Relaxed structures from a DFT study of the reaction C6H11O* + H* → C6H12O at a full inhibitor layer of 3-hexyne (bound by hexyne + H* → C6H11*; 2.8 per nm²) on wurtzite CoO(0001) with 5.7 bridging OH per nm² (a model of cobalt's native oxide)

They can include metastable forms and reference structures, such as a clean host or a free molecule. Learned potentials proposed many of the starting structures, and made any amorphous part.

A slab (C18Co48H44O55), relaxed in r2SCAN+rVV10 with the first 40 atoms held:
165
Lattice="12.7368 0 0 -6.3684 11.0304 0 0 0 27.5" pbc="T T F"
H 1.754 0.906 6
H 8.122 0.905 6.001
H 0.161 3.662 6
H 6.529 3.664 6.001
H -1.429 6.42 6.001
H 4.937 6.42 6
H -3.023 9.176 6.001
H 3.343 9.177 6.001
O 1.616 0.841 6.953
O 7.983 0.842 6.953
O 4.662 0.851 7.036
O 11.029 0.853 7.035
O 0.023 3.599 6.952
O 3.07 3.609 7.035
O 6.391 3.6 6.953
O 9.437 3.61 7.036
O -1.568 6.356 6.953
O 1.477 6.366 7.035
O 4.799 6.357 6.953
O 7.845 6.368 7.035
O -3.161 9.113 6.953
O -0.115 9.124 7.035
O 3.206 9.114 6.953
O 6.253 9.125 7.036
Co -0.131 1.685 7.573
Co 6.237 1.686 7.574
Co -1.722 4.443 7.574
Co 4.645 4.444 7.574
Co -3.314 7.199 7.574
Co 3.053 7.201 7.574
Co -4.906 9.958 7.574
Co 1.461 9.959 7.574
Co 3.227 1.888 7.74
Co 9.595 1.89 7.74
Co 1.635 4.645 7.739
Co 8.002 4.647 7.74
Co 0.044 7.403 7.741
Co 6.411 7.405 7.739
Co -1.549 10.16 7.74
Co 4.818 10.162 7.739
O 6.319 1.841 9.532
O -0.119 1.856 9.537
O -1.667 4.615 9.529
O 4.79 4.598 9.509
O -3.225 7.34 9.531
O 3.143 7.342 9.54
O 1.506 10.063 9.502
O -4.802 10.196 9.47
O 3.251 1.832 9.681
O 9.567 1.858 9.703
O 1.61 4.588 9.702
O 7.956 4.645 9.71
O 0.014 7.283 9.716
O 6.376 7.389 9.687
O -1.569 10.136 9.685
O 4.728 10.166 9.696
Co 7.915 0.898 10.081
Co 1.542 1.004 10.09
Co -3.238 9.213 10.081
Co -0.076 3.704 10.163
Co 6.347 3.667 10.224
Co 4.75 6.429 10.178
Co 3.117 9.186 10.166
Co 6.382 9.272 10.239
Co 3.243 3.682 10.308
Co -1.66 6.426 10.264
Co -0.044 9.135 10.33
Co 4.804 0.923 10.439
Co 9.535 3.705 10.374
Co 1.627 6.421 10.42
Co 7.956 6.492 10.412
Co 11.117 0.947 10.474
O 8.019 0.726 11.994
O 1.545 1.065 11.992
O -3.321 9.26 11.969
O -0.071 3.755 12.105
O 4.802 6.304 12.092
O 3.037 9.243 12.115
O 6.439 3.574 12.167
O -1.684 6.388 12.213
O 6.451 9.391 12.161
O 3.34 3.65 12.258
O -0.181 9.006 12.348
O 4.855 0.905 12.421
O 9.504 3.673 12.35
O 1.724 6.383 12.439
O 7.883 6.564 12.409
Co 1.362 9.984 12.447
O 11.108 0.922 12.517
Co -4.735 10.322 12.712
Co 0.036 1.929 12.794
Co 1.645 4.456 12.799
Co -3.189 7.519 12.823
Co 6.185 7.553 12.83
Co 6.554 1.747 12.867
Co -1.63 4.588 12.915
Co 4.938 4.573 12.871
Co 7.895 4.667 12.919
Co 3.37 7.455 12.881
Co 4.709 9.979 12.923
Co 3.141 1.834 13.014
Co 9.395 1.795 12.962
Co -0.006 7.139 12.971
Co -1.823 10.064 13.045
O 4.751 8.317 13.896
O 1.506 2.768 14.04
O 2.779 0.129 14.125
O -2.325 8.586 14.219
O 7.926 1.885 14.264
H 0.047 4.284 14.704
H -1.621 8.131 14.71
H 7.823 2.699 14.786
H 3.003 4.983 14.772
O 7.459 4.525 14.852
O -0.47 6.751 14.869
H 0.263 0.151 15.036
H 1.532 2.723 15.002
H 5.147 3.378 14.964
C -0.998 4.454 14.961
C 5.089 4.473 15.01
H 11.271 2.37 15.08
C 6.33 5.103 15.166
C -1.247 5.793 15.278
H 7.345 6.95 15.291
H -4.574 9.165 15.398
H 4.723 0.954 15.518
C 3.787 5.031 15.548
H -3.133 6.757 15.509
C -3.424 10.916 15.455
H 5.617 7.114 15.584
C -1.656 3.285 15.662
H 9.992 3.399 15.674
H 3.894 6.095 15.77
C 6.481 6.476 15.769
C -4.518 10.065 16.023
C -5.875 10.771 16.027
C 4.014 0.368 16.109
C -2.426 6.198 16.13
H 6.055 10.082 16.284
H 3.154 3.21 16.544
H -2.952 5.312 16.483
H 0.485 0.571 16.738
C 3.257 4.277 16.764
H -1.542 8.008 16.949
H -4.267 9.734 17.032
H -0.047 2.956 17.084
C -1.135 3.07 17.083
H 2.282 4.666 17.07
C 6.749 6.349 17.273
C -2.001 7.084 17.302
C 4.421 0.096 17.522
H 11.168 2.177 17.539
H 7.606 5.7 17.464
H -0.995 10.58 17.508
H 3.942 4.36 17.611
H -1.373 3.928 17.716
H 6.958 7.33 17.703
H 5.884 5.93 17.79
H 5.299 2.049 17.886
H -1.279 6.573 17.943
H -2.87 7.346 17.908
H -2.665 10.463 18.009
C 4.607 1.354 18.369
H 3.659 1.876 18.509
H 5.01 1.109 19.354

A molecule (C6H12O), relaxed in r2SCAN+rVV10:
19
C6H12O
H 2.031 -0.499 1.215
O 1.745 0.411 1.347
H -0.894 -0.11 -0.628
C -0.254 -2.604 -1.166
C 0.571 -1.735 -0.223
C 0.019 -0.343 -0.096
C 0.59 0.616 0.637
C 0.113 2.018 0.818
C -1.166 2.37 0.077
H -0.282 -2.168 -2.166
H -1.283 -2.687 -0.811
H 0.158 -3.61 -1.247
H 1.607 -1.705 -0.589
H 0.614 -2.224 0.761
H -0.013 2.19 1.893
H 0.925 2.687 0.514
H -1.439 3.408 0.264
H -1.997 1.741 0.398
H -1.046 2.244 -1
